PBEsol on HSE06 geometries predicts that Sn on Hf's site next to W on Hf's site in monoclinic HfO2 in P21/c (charge 0, spin 1, about C1 symmetry, nucleus: W with 7 O at 2.02 to 2.19 Å, part of the defect and with the most spin) (remark: transition-metal guests' couplings missed their lab check; much of the isotropic part may be the PAW potential's error; the PAW potential made test molecules' isotropic parts too large; the orbital term is left out, and may be large; the isotropic part lacks core polarization) has an isotropic hyperfine parameter a for ¹⁸³W of -107 MHz.
HISS + transition-state theory with a kT/h prefactor gives an O vacancy near the interface of SiO2 on the polar faces of 4H-SiC (5.2 Å into the amorphous SiO2 from interface 1, the Si face, (0001), of 4H-SiC against SiO2, total charge 0, reaction: Si-Si + NH3 → Si-NH2 + H-Si) (remark: one path at one site in one model; an end point may not be fully relaxed; not checked against measurements) a log10 of the reverse-reaction rate per second with zero-point vibrational energy correction, 125 °C of -19.9 and a log10 of the reverse-reaction rate per second with zero-point vibrational energy correction, 400 °C of -6.3.
DFT-r2SCAN gives S on Ge's site next to interstitial F in diamond-cubic Ge in Fd-3m (at the measured lattice, charge +1, C3v symmetry, atom: the defect's F, with 1 Ge as neighbours) (remark: the cell may be too small) an on-site force constant along the stiffest axis (all other atoms fixed) of 13.3 eV/Å², an on-site force constant along the intermediate principal axis (all other atoms fixed) of 3.98 eV/Å² and a lowest eigenvalue of the single-atom Hessian (all other atoms frozen) of 3.92 eV/Å².
DFT-r2SCAN gives tungsten at the symmetric [1-10] tilt boundary Σ3 (112) of fcc rhodium (boundary loaded with 1.41 solute atoms per nm²) (remark: this method missed its lab check; the solute's site lies off the boundary plane) a ΔE_seg of the lowest-energy segregation site vs. the most stable bulk Rh site (negative = favourable) of 0.07 eV.
DFT-r2SCAN predicts that the (100) surface of CuAl2 (copper dialuminide) in I4/mcm (C16 structure, 18.0 Å slab, relaxed in the 1×1 cell, a cut that shares one atomic plane's atoms between the two sides, with Al outermost on both sides, on one of the slab's two faces, for the Cu atom 0.71 Å below the outermost atom) has an outward displacement from the ideal bulk position of -0.10 Å, an in-plane displacement from the bulk position of 0.01 Å, a partial charge from Bader analysis of -1.43 e and a closest Cu–Cu separation of 2.379 Å.
optB88-vdW//rev-vdW-DF2 gives the reaction N2H4* → 2 NH2* on Ir(111) precovered with 1.9 (EtCp) per nm² (1.61 nm² cell) (remark: the same calculation in rev-vdW-DF2 missed its lab check on clean surfaces' barriers; any barrier to entering the layer is left out) an apparent activation energy relative to the gas-phase reactant of -0.93 eV.
HSE06 on r2SCAN geometries predicts that an O atom (bonded to 2 In and 2 Ga at 1.93 to 2.46 Å) in a-InGaZnO (In:Ga:Zn = 3:2:1) (pristine structure from quench run 8) (remark: such values missed their lab check; a learned potential made the glass) has a ¹⁷O quadrupolar coupling constant C_Q of 2.87 MHz.
DD-RSH-CAM gives Ca on Ga's site in zinc-blende GaP in F-43m (remark: a charge may not be stable; this method missed its lab check on levels) a zero-phonon line for electron capture in charge state 0 of 1.82 eV, an E_rel (e⁻ capture at q = 0) of 0.32 eV, a mean phonon energy ħω for electron capture at q = 0 of 25 meV, a lower limit of the Huang-Rhys parameter for electron capture at q = 0 of 12.5, a configuration-coordinate crossing-point barrier for electron capture by the 0 charge state of 1.80 eV and a PL peak position for radiative electron capture by the 0 charge state of 1.51 eV.
LAK on r2SCAN geometries predicts that GaAlAs2 in the P-4m2 structure with 3.12% substitution of Al by Cd (3.4×10²⁰ cm⁻³) (ordered alloy phase, periodic dopants in the neutral charge state, undoped r2SCAN lattice vectors, spin-orbit effects omitted) (remark: not checked against measurements) has an εv − εF of 0.106 eV and an EC − EF of 1.828 eV.
r2SCAN+rVV10 predicts that the reaction O(surface) + Cl2(g) → 2 Cl(surface) + 1/2 O2(g) on initially bare Cu2O(111) with 2.4 O per nm² removed and 2 Cl put in place of each (simulation cell with a 1.24 nm² cross-section parallel to the surface) (remark: not checked against measurements; a rebuilt layer, which a real surface needn't reach) has an integral reaction energy at this coverage, averaged from zero coverage of -2.18 eV.
rev-vdW-DF2 predicts that the reaction HI* → H* + I* on Ru(0001) precovered with 1.3 dmbd per nm² (1.59 nm² cell, dmbd: 2,3-dimethylbutadiene) (remark: this method missed its lab check on clean surfaces' barriers; the clean surface's value is doubtful; the clean surface's cell may differ in width) has a transition-state energy relative to that on the clean surface, both referenced to the gas phase of 0.21 eV.
r2SCAN+rVV10 gives polar orthorhombic (Pca21) Hf0.25Zr0.75O2 with Ge on 3.12% of the cation sites (mechanically free, single SQS configuration Zr24Hf7GeO64, uniform polarization flip, spacer layers turn polar and polar layers turn into spacers) a mean anion–cation relative displacement of 0.529 Å and an effective charge of an anion over its travel of -1.95 e.